DFT results

Within r²SCAN+rVV10, Y-doped antipolar o-ZrO2 (Pbca), Y on 6.25% of cation sites, 1.56% compensating and 1.56% uncompensated V_O as fractions of O sites (stress-free, one quasi-random Zr30Y2O62 cell) is found to have a volume per cation site of 33.91 Å³. wurtzite AlN with 8.33% Be on the cation sublattice and 8.33% O on the anion sublattice (stress-free, one quasi-random Al44Be4N44O4 cell, uniform polarization reversal through the layered hexagonal structure) was studied in r²SCAN+rVV10, where its volume per cation site (at the transition state) equals 19.12 Å³, its c/a ratio (at the transition state) equals 1.287 and its computed band gap (at the transition state) equals 3.95 eV. polar orthorhombic (Pca21) ZrO2 with Ga on 6.25% of the cation sites and compensating vacancies on 1.56% of the O sites ((111) film at -1% biaxial strain, one quasi-random Zr30Ga2O63 cell) was studied in r²SCAN+rVV10 (remark: the polar phase is strongly distorted), where its volume per cation site equals 33.57 Å³, its mean polar displacement of the anions from their fluorite sites equals 0.197 Å and its mean in-plane stress (positive if tensile) equals -2.5 GPa. Within r²SCAN+rVV10, wurtzite Al0.67Sc0.33N doped with 16.7% Ga on the cation sites ((0001) film at +2% biaxial strain, one quasi-random Al24Sc16Ga8N48 cell) is found to have a volume per cation site of 23.69 Å³, a c/a ratio of 1.475, a mean internal parameter u of 0.4047 and a mean in-plane stress (positive if tensile) of 5.4 GPa. layered hexagonal (held flat) Al0.67Sc0.33N with compensating vacancies on 4.17% of the cation sites and compensating vacancies on 4.17% of the N sites (stress-free, one quasi-random Al30Sc16N46 cell) was studied in r²SCAN+rVV10, where its volume per cation site equals 21.89 Å³ and its c/a ratio equals 1.243. Within r²SCAN+rVV10, t-ZrO2:Ga (P42/nmc) with 12.5% Ga on the cation sublattice and 3.12% charge-compensating V_O on the O sublattice (clamped to the polar phase's (001) plane at -2% biaxial strain, in its own lowest orientation, one quasi-random Zr28Ga4O62 cell) (remark: the tetragonal cell is distorted, and is tetragonal only on average) is found to have a volume per cation site of 32.94 Å³ and a mean in-plane stress (positive if tensile) of -2.5 GPa. (Ca, Zr)-codoped w-GaN with Ca on 16.7% and Zr on 16.7% of cation sites (stress-free, one quasi-random Ga32Ca8Zr8N48 cell) was studied in r²SCAN+rVV10, where its volume per cation site equals 25.80 Å³, its c/a ratio equals 1.577 and its mean internal parameter u equals 0.3861. rocksalt-structured GaN with substitutional Er at a cation fraction of 50% (stress-free, one quasi-random Ga24Er24N48 cell) was studied in r²SCAN+rVV10, where its volume per cation site equals 24.78 Å³. Within r²SCAN+rVV10, tetragonal (P42/nmc) ZrO2 with Sr on 3.12% of the cation sites and Ta on 6.25% of the cation sites (stress-free, one quasi-random Zr29Ta2SrO64 cell) is found to have a volume per cation site of 33.80 Å³. polar orthorhombic (Pca21) Hf0.5Zr0.5O2 with Gd on 12.5% of the cation sites and Ta on 12.5% of the cation sites (stress-free, one quasi-random Hf12Zr12Gd4Ta4O64 cell, lowest unconstrained path found for polarization reversal in 32 formula units) was studied in r²SCAN+rVV10 (remark: the saddle is unconfirmed; 4f levels left out), where its volume per cation site (at the transition state) equals 34.47 Å³ and its computed band gap (at the transition state) equals 4.34 eV. wurtzite Al0.67Sc0.33N doped with 16.7% Y on the cation sites ((0001) film at -3% biaxial strain, one quasi-random Al24Sc16Y8N48 cell) was studied in r²SCAN+rVV10, where its volume per cation site equals 24.66 Å³, its c/a ratio equals 1.582, its mean internal parameter u equals 0.3889 and its mean in-plane stress (positive if tensile) equals -6.8 GPa. Within r²SCAN+rVV10, polar orthorhombic (Pca21) HfO2 with Y on 12.5% of the cation sites and Nb on 12.5% of the cation sites (stress-free, one quasi-random Hf24Y4Nb4O64 cell, lowest unconstrained path found for polarization reversal in 32 formula units) is found to have a volume per cation site (at the transition state) of 33.78 Å³ and a computed band gap (at the transition state) of 3.56 eV.